Ir1 La1 Zn1 in Pnma by HSE03 → near-Fermi-level density of states (DOS, window half-width ≈ 0.4 eV) 0.453 states/eV per atom
Ge3 Ta2 Ti3 in P6<sub>3</sub>/mcm, neutral Ti<sub>Ge</sub>, 32-atom supercell by HSE06 hybrid DFT → near-Fermi-level density of states (DOS, window half-width ≈ 0.4 eV) 0.472 states/eV per atom
Ba2Pt6GaGe in R-3m, neutral Pt vacancy, 30-atom cell by HSE06 hybrid DFT → near-Fermi-level density of states (DOS, window half-width ≈ 0.4 eV) 0.303 states/eV per atom
La1 Ni2 Sc1 Sn2 in P-3m1, As<sub>Sn</sub>, 25% As substitution by WC → near-Fermi-level density of states (DOS, window half-width ≈ 0.4 eV) 0.621 states/eV per atom
Al1 Ga1 Pt4 in Pmc2<sub>1</sub> by WC → near-Fermi-level density of states (DOS, window half-width ≈ 0.4 eV) 0.402 states/eV per atom
N4 Nb1 Ti3 in Pm-3m by HISS → near-Fermi-level density of states (DOS, window half-width ≈ 0.4 eV) 0.336 states/eV per atom
Yb5Cu2Cd in I4/mcm, neutral Yb vacancy (14-fold site), 32-atom cell by N12 (remark: doubtful) → near-Fermi-level density of states (DOS, window half-width ≈ 0.4 eV) 0.576 states/eV per atom
Sb2 Sn1 Sr1 Zn1 in Cmc2<sub>1</sub> by HSE06 hybrid DFT → near-Fermi-level density of states (DOS, window half-width ≈ 0.4 eV) 0.094 states/eV per atom
Nb1 Rh1 Se2 Te2 in Pm, Sb<sub>Se</sub> (next to 2 Nb and 1 Rh), substitution level 1/8 by MVS → near-Fermi-level density of states (DOS, window half-width ≈ 0.4 eV) 0.249 states/eV per atom
Nb1 Ta1 W6 in Cmmm, neutral Va<sub>Nb</sub>, 32-atom supercell by r2SCAN+D3(BJ)-ATM → near-Fermi-level density of states (DOS, window half-width ≈ 0.4 eV) 0.494 states/eV per atom
rock salt zirconium carbide, Nb<sub>Zr</sub>, substitution level 1/16 by r2SCAN+SOC → near-Fermi-level density of states (DOS, window half-width ≈ 0.4 eV) 0.150 states/eV per atom
La2 Pd5 Si2 in P4/mmm, neutral Va<sub>La</sub> (12-fold site), 36-atom supercell by r2SCAN meta-GGA → near-Fermi-level density of states (DOS, window half-width ≈ 0.4 eV) 0.507 states/eV per atom
Al1 O6 Sr2 Zr1 in Fm-3m, neutral Va<sub>O</sub>, 30-atom supercell by GGA-PBEsol → near-Fermi-level density of states (DOS, window half-width ≈ 0.4 eV) 0.332 states/eV per atom
Pt6 Sn1 Ti1 in P4/mmm, Al<sub>Sn</sub>, substitution level 1/4 by r2SCAN+SOC → near-Fermi-level density of states (DOS, window half-width ≈ 0.4 eV) 0.387 states/eV per atom
Cu1 Hf4 Ir3 in Pmm2 by r2SCAN+SOC → near-Fermi-level density of states (DOS, window half-width ≈ 0.4 eV) 0.564 states/eV per atom
Ru2Pt3 in R-3m by r2SCAN meta-GGA → near-Fermi-level density of states (DOS, window half-width ≈ 0.4 eV) 1.019 states/eV per atom